Q: What does r2SCAN with a full core hole give for the mean spectrum of 32 random O atoms in a-InGaZnO (In:Ga:Zn = 10:1:1) (no defects, spectrum broadened by 1 eV and calibrated in energy to the experimental ZnO peak) (remark: not checked against measurements; a learned potential made the glass)?
A: The peak absorption cross section at the oxygen K edge (1st peak out of 2) is 0.90 Mb and the O K-edge XAS peak cross-section (peak 2 of 2) is 0.70 Mb.

Q: What does r²SCAN give for $\mathrm{Co_{Ga}}$ in β-gallium(III) oxide (Ga_oct site, q = 0)?
A: The off-centre shift of cobalt relative to the lattice site is 0.09 angstrom.

Q: What does r2SCAN+rVV10 give for a single iridium atom on the (100) face of rhodium (remark: this method missed its lab check on metal adatoms; the program warned about an electronic state; functionals disagree on its spin)?
A: The energy change on adsorbing an isolated atom on the surface (negative if bound) is -6.171 eV.

Task: estimate the r2SCAN+rVV10 result for the reaction N-H* + SiH3(NMe2) → N-SiH3* + HNMe2 (first ligand exchange) on β-Si3N4(0001) with 6.0 NH2 and 6.0 NH per nm² (1.50 nm² cell).
Answer: highest occupied level of the slab relative to the vacuum level before the reaction -4.24 eV, lowest unoccupied energy level of the starting slab with respect to vacuum -0.54 eV and change in the supercell dipole moment along the outward surface normal from the pre-reaction surface to the TS -0.27 e Å

Q: What does ωB97X-D3(BJ) give for the transition structure for formation of PtClF5 and AlCl2F via gas-phase ligand exchange of PtF6 with AlCl3 (along the triplet reaction coordinate)?
A: The incipient Al–F bond distance is 1.74 angstrom and the Mayer bond order of the incipient Al···F bond is 0.80.

Task: estimate the ωB97X-D3(BJ) result for gaseous OCH3⁺ (singlet, rearranged, cation of: methoxy radical).
Answer: net atomic charge of oxygen in the Hirshfeld scheme 0.03 e

Task: estimate the transition-state theory on r2SCAN+rVV10 result for the reaction O-H* + Ru(tmm)(CO)3 → O-Ru(CO)3(tmm·H)* (Ru(tmm)(CO)3 = tricarbonyl(trimethylenemethane)ruthenium) at a full inhibitor layer of butanethiol (bound by BuSH + OH* → C4H9S* + H2O; 5.6 per nm²), less one molecule per cell, on Cu$_{2}$O(100) with a bridging OH density of 5.6 nm⁻², as a model of the native oxide on Cu (1.43 nm² surface unit cell, gas-phase pressure of 10 Pa) (remark: not checked against measurements; from a constrained structure, not a true saddle; the final products' energy is unknown; with estimated vibrations).
Answer: log10 of the net rate per site in s⁻¹ at 150 °C, for this reaction in the absence of competing ones -47.2, log10 of the net rate per site in s⁻¹ at 250 °C, for this reaction in the absence of competing ones -38.3 and log10 of the net rate per site in s⁻¹ at 350 °C, for this reaction in the absence of competing ones -32.3

Task: estimate the rev-vdW-DF2 result for CH$_{3}$C-covered Si-terminated NiSi$_{2}$(111) (slab cell with a surface area of 1.15 nm²) (remark: not checked against measurements; the surface itself rearranges).
Answer: mean formation energy per adsorbate at 4.3 per nm², against CH$_{4}$(g) and H$_{2}$(g) 2.34 eV, mean formation energy per adsorbate at 5.2 per nm², against CH$_{4}$(g) and H$_{2}$(g) 2.32 eV, mean formation energy per adsorbate at 6.1 per nm², against CH$_{4}$(g) and H$_{2}$(g) 2.31 eV, mean formation energy per adsorbate at 6.9 per nm², against CH$_{4}$(g) and H$_{2}$(g) 2.36 eV, mean formation energy per adsorbate at 7.8 per nm², against CH$_{4}$(g) and H$_{2}$(g) 2.43 eV and mean formation energy per adsorbate at 8.7 per nm², against CH$_{4}$(g) and H$_{2}$(g) 2.55 eV

Q: What does r²SCAN give for Mg-substituted polar orthorhombic Hf$_{0.5}$Zr$_{0.5}$O$_{2}$ with Mg on 3.12% of cation sites and 1.56% of the O sites vacant to compensate it ((001) thin film under +1% epitaxial strain, equal biaxial, one Zr$_{16}$Hf$_{15}$MgO$_{63}$ SQS supercell, single-domain, Cartesian 1 along the longest lattice vector of the polar cell, 3 along +P with fluorite as the zero of polarization) (remark: not checked against measurements)?
A: The elastic stiffness constant C$_{44}$ is 82 GPa, the elastic stiffness constant C$_{55}$ is 70 GPa and the elastic stiffness constant C$_{66}$ is 107 GPa.

Q: What does PBEsol ΔSCF on r2SCAN+rVV10 geometries give for a surface Ir atom (bonded to 9 Ir, and to O of the adsorbate; level with the adsorbate-free surface's top heavy atom) beside intact adsorbed MoOCl4 on pristine iridium (111) substrate (at a coverage of 0.98/nm²) (remark: its lab check passed, but had no case like this; partly dissociated, with a bond stretched by over 18%; at best metastable, as a reacted form is lower)?
A: The Fermi-referenced Ir 4f7/2 XPS binding energy calibrated to a single measured peak is 60.76 eV and the iridium 4f7/2 core-electron binding energy shift (ΔCEBE) from the same level in the substrate is -0.05 eV.

Task: estimate the ωB97X-D3(BJ) result for gaseous SrH2⁻ (doublet, anion of: strontium dihydride).
Answer: net atomic charge of strontium in the Hirshfeld scheme -0.21 e, Hirshfeld partial charge on each hydrogen atom -0.40 e, Hirshfeld ρ$_{s}$(Sr) 0.95 and Hirshfeld spin population on each H atom 0.02

Task: estimate the r2SCAN + spin-orbit coupling result for hexagonal Os$_{2}$B$_{3}$ (P6$_{3}$/mmc, hexagonal) (r2SCAN-relaxed structure).
Answer: mean Fermi velocity v$_{F}$ 7.45 ×10⁵ m/s

Task: estimate the LC-ωPBE-D3(BJ)/SMD//B3LYP-D4 with no outer waters result for F⁻ coordination to aqueous [MnF$_{2}$(H$_{2}$O)$_{4}$] forming [MnF$_{3}$(H$_{2}$O)$_{3}$]⁻ with loss of H$_{2}$O (remark: the same calculation in ωB97M-V/SMD missed its lab check; the method's mean absolute error on like measurements is 8.8 log units).
Answer: log K for binding at 25 °C 7.7

Q: What does RPBE//PBE0-D3(BJ) give for the gas-phase reaction CH3CH(OH)CH2NCH2 → CH3CHCHNCH2 + H2O (remark: not checked against measurements)?
A: The Δ$_{r}$H(298 K) is 3.5 kJ/mol.

Q: What does LC-ωPBE-D3(BJ)/SMD//B3LYP-D4 give for H$_{3}$PO$_{4}$ attack on SiH(NH$_{2}$)$_{2}$–NHSiH$_{3}$ (molecular model of hydrogen-rich SiN_x or polysilazane) in water with cleavage of the Si–N bond (microsolvated by 3 extra waters, 1 mol/L etchant, associative route) (remark: this method missed its lab check)?
A: The ΔG$_{RC}$ relative to isolated reactants (T = 25 °C) is -5.8 kJ/mol, the first transition-state free energy referenced to the reactants at infinite separation (silicon–oxygen bond formation, 25 °C) is -0.9 kJ/mol, the free energy of intermediate 1 (adduct) at 25 °C with respect to the separated reactants is -37.7 kJ/mol, the Gibbs free energy change from the isolated reactants to the second transition state (involving 2 H transfers) at 25 °C is -25.0 kJ/mol, the ΔG of the second intermediate vs. separated reactants (adduct, 25 °C) is -73.0 kJ/mol and the free energy of the third transition state (Si–O bond forming, hydrogen transfer) with respect to the isolated reactants at 25 °C is -53.1 kJ/mol.

Q: What does GGA-PBEsol give for rhombohedral Rh$_{3}$Pb$_{2}$Se$_{2}$ (R-3m, rhombohedral) (r2SCAN-relaxed structure)?
A: The product of bulk resistivity and electron mean free path for current along a, with constant mean free path is 22.0 ×10⁻¹⁶ Ω m², the resistivity–mean free path product for transport along c, constant-λ approximation is 30.8 ×10⁻¹⁶ Ω m² and the ρλ (constant λ, from direction-averaged σ) is 24.3 ×10⁻¹⁶ Ω m².

Task: estimate the r²SCAN result for the $\mathrm{N_{O}}$-$\mathrm{F_{O}}$ associate in monoclinic ordered Hf$_{0.5}$Zr$_{0.5}$O$_{2}$ (Pc, monoclinic) (atomically ordered alloy, global-minimum geometry for each charge state q) (remark: the supercell may bias an open shell's anisotropy; not checked against measurements).
Answer: minimum principal component of the elastic dipole tensor, charge state -1, Fermi level at the valence band maximum (positive for expansion) 0.9 eV, middle principal elastic dipole moment at charge -1, Fermi level at VBM (sign convention: positive expands the crystal) 7.0 eV and largest principal value of the elastic dipole tensor in charge state -1 with the Fermi level at the VBM (positive for lattice expansion) 12.3 eV

Q: What does transition-state theory on rev-vdW-DF2//r2SCAN+rVV10 give for the reaction O-[C4H12NSi]* + HfCpCl3 → O-Hf(C5H5)Cl2* + [C4H12NSi]Cl (HfCpCl3 = trichloro(cyclopentadienyl)hafnium) at a full inhibitor layer of bis(dimethylamino)dimethylsilane (bound by SiMe2(NMe2)2 + H* → SiC4H12N* + C2H7N; 1.7 per nm²), less one molecule per cell, on amorphous HfO$_{2}$ with 6.7 OH/nm² (1.19 nm² surface unit cell, gas-phase pressure of 10 Pa) (remark: not checked against measurements; one patch of a glass that a learned potential made; with estimated vibrations)?
A: The log10 of the forward rate constant from the adsorbed state (s⁻¹) at 250 °C is -7.8.

Q: What does r2SCAN+rVV10 give for a C atom (in C5HF6O2, which has no bond to the surface; bonded to H and 2 C) of reacted hexafluoroacetylacetone (enol) (split into C5HF6O2 (with no bond to the surface) and H (on O)) on hydroxylated α-Al$_{2}$O$_{3}$(0001) surface with 15.3 bridging OH groups per nm² (at a coverage of 0.73/nm²) (remark: other products may be lower)?
A: The length of the C–H bond is 1.08 angstrom, the d$_{min}$(C–C) is 1.39 angstrom, the d$_{max}$(C–C) is 1.41 angstrom and the height relative to the topmost heavy atom of the surface before adsorption is 3.7 angstrom.

Q: What does r2SCAN+rVV10//rev-vdW-DF2 give for the reaction W(CH2)(CH3)* → W(CH3)* + CH2* on W(110) (remark: this method puts whole depositions too far uphill)?
A: The reaction energy with each species adsorbed separately is 0.03 eV.

Task: estimate the RPBE result for Cu(111) with Mo in a quarter of its top layer (remark: the added element's arrangement is assumed).
Answer: work function 4.49 eV

Task: estimate the rev-vdW-DF2 result for the reaction SiBrCl* → SiCl* + Br* on Si-terminated C54-TiSi2(111) (remark: this method missed its lab check; the saddle has no imaginary mode on a rigid slab; the saddle is mainly another motion than the bond's breaking).
Answer: forward activation barrier from the adsorbed reactant 0.43 eV

Task: estimate the r2SCAN on r2SCAN+rVV10 geometries result for a Pd atom (bonded to 4 O) of gaseous bis(hexafluoroacetylacetonato)palladium (Pd(hfac)2) (free molecule).
Answer: ground-state Bader charge of Pd 0.98 e and q$_{Bader}$(Pd) with the core hole (hole charge included) 1.12 e

Q: What does GGA-PBEsol give for Sr-site co-substituted SrTiO$_{3}$ perovskite (1 La + 1 Li, 4-f.u. cell) (stress-free monoclinic Cm phase, most stable ordering found, pseudocubic frame with a ≤ b ≤ c) (remark: not checked against measurements)?
A: The unit-cell edge length a is 3.820 angstrom, the lattice parameter b is 3.898 angstrom, the cell parameter along the c axis is 3.914 angstrom, the formula-unit volume is 58.26 Å^3, the average cation–anion–cation bond angle between linked octahedra is 162.5 deg and the largest cell-angle deviation Δθ$_{max}$ from 90° is 1.0 deg.